Computed values

| formula | system | theory | remark | quadrupole coupling C_Q of ⁶⁷Zn [MHz] |
|---|---|---|---|---|
| low-density non-crystalline InGaZnO₄ (mass density 5.24 g/cm³) | Zn atom (bonded to 4 O at 1.88 to 2.17 Å), defect-free, melt-quenched sample 5 | HSE06 on r2SCAN geometries | such values missed their lab check; a learned potential made the glass | -32.3 |